Calculated properties

According to RPBE ΔSCF on r²SCAN+rVV10 geometries, a surface Rh atom (bonded to 9 Rh, and to C of the adsorbate; 0.1 Å above the adsorbate-free surface's top heavy atom) beside reacted RuCp2 (split into C5H5Ru (on Rh) and C5H5 (on Rh)) on clean Rh(111) surface (adsorption density 1.01 nm⁻²) (remark: its lab check passed, but had no case like this; other products may be lower) has a Rh 3d5/2 core-level binding energy (CLBE, Fermi-level reference, aligned to one measured peak) of 307.04 eV and a Rh 3d5/2 binding energy shift relative to the substrate peak of -0.18 eV.